First-principles data

r2SCAN meta-GGA run on tellurium [P3_221], at 4 gigapascals (remark: doubtful) finished: H − H(Pm-3m) = -38.01 meV/atom
DFT (PBEsol) run on lead hafnate [P4mm], at 4 gigapascals finished: H − H(Pm-3m) = -20.47 meV/atom
rigid-ion Morse (force field) run on strontium stannate [Imma], at 7.5 gigapascals finished: H − H(Pm-3m) = -8.00 meV/atom
r2SCAN meta-GGA run on YAlS3 [P6_3/mmc], at 2.5 gigapascals finished: H − H(Pm-3m) = -389.7 meV/atom